Calculated properties

With rSCAN, we obtain for Ga2AlP2As (space group P3m1) (remark: doubtful: it includes the strain energy of another functional's geometry) an energy of formation of -0.56 eV per atom.
Calculations on PdNiGe2 (palladium nickel germanide) (space group Pmn21) with PBE (remark: without LO-TO splitting) yield a top optical phonon of 257 cm⁻¹.